Calculated properties

Task: estimate the r2SCAN result for YPd₂AgGa₂ (P3̄m1).
Answer: EFG tensor eigenvalue Vzz for Y -3.08 ×10²¹ V/m², (Vxx − Vyy)/Vzz at the Y site 0.00, EFG tensor eigenvalue Vzz for Pd 5.37 ×10²¹ V/m², (Vxx − Vyy)/Vzz at the Pd site 0.00, absolute value of eQV_zz/h at the palladium nucleus 85.6 MHz and highest nuclear quadrupole resonance frequency of palladium 25.7 MHz

Q: What does r2SCAN+rVV10 give for K₄NaCuO₂S (P4/mmm)?
A: The EFG tensor eigenvalue Vzz for O is 6.53 ×10²¹ V/m², the (Vxx − Vyy)/Vzz at the O site is 0.00, the absolute value of eQV_zz/h at the oxygen nucleus is 4.04 MHz, the highest nuclear quadrupole resonance frequency of oxygen is 1.21 MHz, the EFG tensor eigenvalue Vzz for S is -1.31 ×10²¹ V/m² and the (Vxx − Vyy)/Vzz at the S site is 0.00.